First-principles data

freestanding HfO2 membrane with (011) faces and 4 cation layers, derived from the polar oIII polymorph (Pca2_1), bare slab, polar direction along c
functional: HSE06 on r²SCAN+rVV10 geometries
remark: not checked against measurements; it may have no barrier to the lower form; only metastable; the k-mesh can miss a band edge
χ (bulk CBM, P⁺ surface): 0.81 eV
electron affinity E_vac − E_C (bulk E_C, surface with negative bound polarization charge): 1.53 eV

InGaZnO4 in the amorphous phase, O atom (bonded to 1 Ga and 2 Zn; 3.22 Å from the defect) at interstitial H (charge +1; as a hydroxyl; nearest metals Zn at 2.4 Å, Ga at 2.5 Å, In at 2.8 Å, In at 2.9 Å and Zn at 2.9 Å)
functional: r2SCAN
remark: such values missed their lab check; a learned potential made the glass; includes a lasting rearrangement of the glass
¹⁷O quadrupole coupling constant (C_Q): 6.39 MHz
EFG tensor asymmetry: 0.48

cubic diamond (C), substitutional tungsten dopant, +1 charge state with 1 unpaired e⁻, excluding scattering by free carriers
functional: HSE06 (partly with r²SCAN force constants) + T-matrix and Boltzmann transport
remark: the same calculation in r2SCAN missed its lab check on dopants that give free carriers; leaves out scattering by the defect's spin or reorientation; rough, as its electronic state depends on the k-points; the force constants are rough
κ_ph (T = 300 K, n_def = 1 × 10¹⁷ cm⁻³): 2560 W/m-K
lattice thermal conductivity at room temperature for a defect concentration of 1 × 10¹⁸ cm⁻³: 2270 W/m-K
lattice thermal conductivity at room temperature for a defect concentration of 1 × 10¹⁹ cm⁻³: 1330 W/m-K
lattice thermal conductivity κ_L (300 K, 1e20 defects/cm³): 349 W/m-K

reaction Rh(Cp)* → Rh* + (Cp)* on Rh(211)
functional: harmonic transition-state theory on optB88-vdW//rev-vdW-DF2
remark: the same calculation in rev-vdW-DF2 missed its lab check on barriers
log10 k_fwd (s⁻¹) at 200 °C: 8.1
log10 k_fwd (s⁻¹) at 300 °C: 8.9
log10 k_fwd (s⁻¹) at 400 °C: 9.5
log10 of the reverse reaction rate per site in s⁻¹ at unit coverages and 300 °C: 9.8

N(CH3)2 adsorbed on the Si-terminated C54-TiSi2(111) surface precovered with 17.6 Si atoms/nm², A = 1.36 nm²
functional: optB88-vdW//rev-vdW-DF2
remark: the same calculation in rev-vdW-DF2 missed its lab check on clean surfaces; the surface itself rearranges; the layer rearranges into a lower form than its reference; the layer has a lower arrangement that the search missed; the search may have missed a lower arrangement of the layer
ΔE_form with CH4, NH3 and H2 gases as the energy reference: 0.38 eV
weakening of adsorption relative to the clean surface (positive if weaker): -0.54 eV

dissociation of SnCl(NH2)2⁻ into Sn(NH2)2 and Cl⁻ in the gas phase
functional: ωB97M-V//ωB97X-D3(BJ)
remark: not checked against measurements
dissociation energy at 0 K: 1.26 eV

dissociative electron attachment to gas-phase PCl2(SH) forming SH⁻ and PCl2
functional: ωB97M-V//ωB97X-D3(BJ)
remark: not checked against measurements
minimum energy thermochemically required for the reaction at 0 K: 0.40 eV

SiMe3(NMe2) adsorbed on Si(100)-(2×1), with one H on each dimer atom, coverage 0.85 per nm², intact
functional: r²SCAN+rVV10
min. nonbonded d(N···H), N in adsorbate, H in surface: 2.29 angstrom